According to r2SCAN, RuAuF6 (R-3, No. 148) (remark: not the ground state) has a largest spin moment on one atom of 1.691 μB. At the PBEsol+U level, Rb2NiO2 (I4/mmm, No. 139) shows a largest spin moment on one atom of 1.457 μB. According to MS-PBEl, CaVO3 (R3c, No. 161) (lattice parameters set to CaNbO3 values) has a largest spin moment on one atom of 0.980 μB. At the OFR2 level, VPt (Pm-3m, No. 221) (lattice parameters set to VRu values) shows a largest spin moment on one atom of 1.585 μB.